When one HF molecule on free-standing monolayer h-BN with a ten-atom hole (two fused rings) whose 8 rim atoms each carry one H (the relaxed defect's two sides differ, and one is called the upper) is calculated with r2SCAN+rVV10 (remark: r2SCAN+rVV10 missed its lab check on the few such cases measured; only a gas that has settled in a well meets a barrier), the energy at the top of the permeation barrier, measured from the gas-phase level is -0.299 eV.
We ran RPBE-D3(0) on r2SCAN+rVV10 geometries on a single O2 molecule on suspended graphene with a one-ring hexavacancy whose 6 edge carbons are substituted by nitrogen (remark: r2SCAN+rVV10 missed its lab check on the few such cases measured; one such state, which may not be the lowest) and found that its energy relative to the free gas (dissociated and chemisorbed) is 0.256 eV.